DFT results

L12 CrNi3 / DFT-r2SCAN / C44 148.0 GPa / highest spin magnetic moment among all atomic sites 2.667 Bohr magnetons / νH 0.290 / polycrystalline P-wave velocity 6.125 km s⁻¹ / polycrystalline transverse sound velocity 3.331 km s⁻¹ / elastic Debye temperature θD 497.8 K
silver zinc phosphate (AgZnPO4) (space group I-4), (100) surface plane, slab thickness = 10.2 Å / DFT-PBEsol / γ_surf 0.54 J/m2
Cu2 Se2 Sn1 Te2 Zn1 (space group Fmm2), neutral antisite Zn on the Cu sublattice, 32-atom cell, chemical potentials of the pure elements / BEEF-vdW (remark: doubtful: it includes the strain energy of another functional's geometry) / formation energy -0.21 eV
YInSe3 (space group P3m1) / r²SCAN+D3(BJ) / calculated band gap 1.04 eV
Cs4 Ge1 Pb3 Sb4 (space group Cm) / DFT-PBEsol / average volume per atom 40.1 Å³/atom
SrAuSbSe3 (space group P21/m), neutral Au vacancy, 24-atom cell / DFT-PBEsol / DOS within ~0.4 eV of EF 0.121 states/eV per atom
Sr3Fe2O4Cl2 (space group I4/mmm), neutral H interstitial, 33-atom cell, from the pure elements / DFT (LDA) (remark: doubtful: it includes the strain energy of another functional's geometry) / formation energy 0.95 eV
YFeF6 (space group Fm-3m), (001) surface, 8.2 Å film / LDA+U / calculated band gap 3.01 eV
Ba1 Mn2 O14 Si4 Sr2 (space group C2), neutral vacancy on the Mn sublattice (10-fold site), 46-site supercell / DFT-HSE06 / calculated largest gap near EF 2.417 eV / calculated gap between the highest occupied and lowest unoccupied levels 2.417 eV / net spin magnetization integrated over the cell 9 Bohr magnetons / highest spin magnetic moment among all atomic sites 2.766 Bohr magnetons
Ag5Al2 (space group I4/mmm), (110) surface, 8.7 Å film / DFT-PBEsol / DOS within ~0.2 eV of EF 0.290 states/eV per atom
RbCdBiBr2Cl4 (space group C2) / DFT-PBEsol / directional harmonic mean hole mass ⟨1/mh*⟩⁻¹ 3.892 m₀ / ΔH_mix relative to RbCdBiBr6 (P312) and RbCdBiCl6 (P312) -0.376 meV/atom
Al1 As5 Ga2 In2 (space group I-4m2), (100) surface plane, slab thickness = 4.1 Å / DFT-HSE06 / γ_surf 0.50 J/m2
Al3 Ga1 P3 Sb1 (space group P3m1) / TASK / calculated largest gap near EF 0.699 eV / calculated gap between the highest occupied and lowest unoccupied levels 0.699 eV
Ba6 Ga5 O1 (space group R-3c), neutral vacancy on the Ga sublattice (4-fold site), 24-site supercell / HISS (remark: doubtful: the average over energy may be far from the value at the Fermi level itself, and can even change the other way) / DOS within ~0.4 eV of EF 0.469 states/eV per atom
Ag1 F2 Ni1 (space group R-3m), (11-20) surface plane, slab thickness = 7.3 Å / DFT-r2SCAN (remark: doubtful) / DOS within ~0.2 eV of EF 0.349 states/eV per atom / spin polarization P close to the Fermi level -74.09 %
Cd3 Hg2 S4 Te1 (space group Imm2), (010) surface plane, slab thickness = 8.5 Å / DFT-HSE06 / conduction band minimum below the vacuum level 4.18 eV
C4 Cr1 Hf1 Ti2 (space group P-1), O on the C site (next to 2 Cr, 1 Hf and 3 Ti), 1 out of 16 / DFT-PBEsol / DOS within ~0.4 eV of EF 0.419 states/eV per atom / spin polarization P close to the Fermi level 13.74 % / net spin magnetization integrated over the cell 2.971 Bohr magnetons / highest spin magnetic moment among all atomic sites 0.999 Bohr magnetons
La2OS2 (space group Ibam), As substituting for O, 1 in 6 / DFT (LDA) (remark: doubtful: it includes the strain energy of another functional's geometry) / ΔE_sub 7.09 eV
As1 S2, neutral vacancy on the S sublattice (next to 1 S) in a sheet, 30-site supercell / DFT-PBEsol / geometric thickness (center to center of the outermost atoms) 2.937 Å / maximum atomic displacement in the host lattice 1.028 Å
Ba2 Li2 P1 Sb1 (space group P-6m2), (11-20) surface plane, slab thickness = 9.4 Å / DFT-HSE06 / conduction band minimum below the vacuum level 1.93 eV
Ag1 Zn4 (space group C2/m), (001) surface plane, slab thickness = 5.5 Å / DFT-HSE06 / calculated band gap 0.00 eV
Zr4Rh4SbAs3 (space group P-43m) / DFT (LDA) (remark: doubtful: it includes the strain energy of another functional's geometry) / formation energy per atom -1.03 eV atom⁻¹
O6 Po1 Pt1 Sr1 (space group P312), (11-20) surface plane, slab thickness = 10.8 Å / DFT-r2SCAN (remark: doubtful: the cell isn't fully relaxed) / ionisation energy 5.99 eV
RbMnAs (space group P4/nmm), neutral As-on-Mn antisite, 24-atom cell, from the pure elements / SevenNet-l3i5 (machine-learned potential) / formation energy 0.71 eV
InRhO3 perovskite, (001) surface plane, slab thickness = 5.3 Å / HSE03 / calculated band gap 1.63 eV
Bi1 Pt16 Sb1 (space group C2/m) / WC (remark: doubtful: it includes the strain energy of another functional's geometry) / ΔH_mix relative to Pt8Sb (I4/mmm) and Pt8Bi (I4/mmm) 0.846 meV/atom
Ag4 Al1 Ga1 Y6 (space group C2/m) / DFT-PBEsol / average volume per atom 22.9 Å³/atom
Al2 C3 N1 O2 Ti8 (space group Cm) / DFT-HSE06 / DOS within ~0.4 eV of EF 0.215 states/eV per atom
Se3 Ti2 (space group P2_1/m), (010) surface plane, slab thickness = 5.3 Å / HSEsol (remark: doubtful: this k-mesh is coarse for a metal) / conduction band minimum below the vacuum level 4.67 eV
Rb4SSe (space group R-3m) / DFT-r2SCAN / lattice constant a 5.593 Å / c-axis length 27.40 Å
ThCr2Si2-type BaRu2As2 (space group I4/mmm) / rev-vdW-DF2 / average volume per atom 21.8 Å³/atom
Ge3 O16 Si5 (space group P1) / DFT-r2SCAN / formation energy per atom -2.55 eV atom⁻¹